Simulation summary

orthorhombic Ga3AlAs4 (space group Amm2), -3% uniaxial strain along [001] by GGA-PBEsol → theoretical band gap 0.4 eV; vs measured: Ga0.75Al0.25As (alloy, F-43m): band gap = 1.81 eV (film, 300 K, direct, reflectivity)
Mn2Co3Ni3 (space group P-4m2), -1% uniaxial strain along [001] by MACE-MPA-0 (machine-learned potential) → energy relative to the unstrained cell 0.608 meV/atom, uniaxial stress, positive in tension -1.666 GPa
δ-tantalum nitride (space group Fm-3m) by GGA-PBE (remark: doubtful) → density of states within about 0.2 eV of the Fermi level 0.384 states/eV per atom
cementite-type tricobalt carbide by LDA → magnetic moment 0.7 μB per atom
triclinic Ge2HfSiN4O2 (space group P1), +2% uniaxial strain along [010] by HSE06@PBE → theoretical smallest direct gap 4.118 eV
orthorhombic Li6Cl5I (space group Cmmm) by PET-OMat-S (machine-learned potential) → lowest optical phonon at the zone centre (negative if imaginary) -100.4 cm⁻¹
hexagonal RbLi4La (space group P6/mmm), -3% uniaxial strain along [0001] by MACE-MPA-0 (machine-learned potential) (remark: without LO-TO splitting) → highest zone-center phonon 263 cm⁻¹
cubic Ga2Ge2O7 (space group Fd-3m) by MS2 (remark: doubtful: it includes the strain energy of another functional's geometry) → formation energy -1.6 eV per atom
copper by r²SCAN → elastic constant C44 91.54 GPa; vs measured: C44 = 75.1 GPa (A1, single crystal, 298 K, adiabatic)
hexagonal Pt6Au5Zn (space group P-6m2) by PW91 (remark: doubtful: it includes the strain energy of another functional's geometry) → formation energy 0.0 eV per atom
hexagonal manganese telluride, spins alternating (10-10) planes by GGA-PBE → magnetic moment 0.0 μB per atom
monoclinic Sc2Ti2O7 (space group C2/m), -0.75% uniaxial strain along [100] by GGA-PBEsol (remark: doubtful) → electron effective mass 2.89 electron masses
willemite-II silicon nitride, +1.5% biaxial strain in the (111) plane by GGA-PBE → lattice constant a 6.543 Å, density 3.328 g/cm³, mean distance to the nearest neighbour 1.765 Å, shortest distance from N to its first shell of neighbours 1.763 Å, longest distance from N to its first shell of neighbours 1.778 Å, strain normal to the (111) plane -0.604 %; vs measured: unstrained Si3N4 (β, P63/m): density = 3.187 g/cm³ (calculated from lattice constants)
lonsdaleite (carbon), -1% biaxial strain in the (0001) plane by GGA-PBEsol → hole mass (harmonic mean over directions) 0.448 m_e, energy relative to the unstrained cell 4.560 meV/atom, mean in-plane stress, positive in tension -14.12 GPa; vs measured: unstrained C (diamond, Fd-3m): hole mass = 1.1 m_e (300 K)
trigonal InAl2BP4 (space group P3m1), -0.75% uniaxial strain along [0001] by GGA-PBEsol → lowest optical phonon at the zone centre (negative if imaginary) 47.78 cm⁻¹
rhombohedral Hf2Ti3N5 (space group R-3m), +1% biaxial strain in the (0001) plane by CHGNet 0.3.0 (machine-learned potential) → volume 11 Å³ per atom